## single Cu adatom on the Co(0001) surface alloy with 25 at.% Ti in the outermost layer
RPBE results
remark: the added element's arrangement is assumed
distance to the closest Co atom at the transition state for the easiest surface hop: 2.28 Å
adatom z coordinate at the saddle point of the easiest hop, with the clean surface's topmost atom at z = 0: 1.82 Å
Bader charge at the saddle point of the lowest-barrier hop: -0.13 e
Hirshfeld spin moment (absolute value) of the diffusing adatom at the top of the lowest hopping barrier: 0.00 μ_B